Simulation summary

## Mg4SnZnO6 [P-3m1, no. 164]
DFT (PBEsol) results
extinction coefficient at 193 nm: 0.937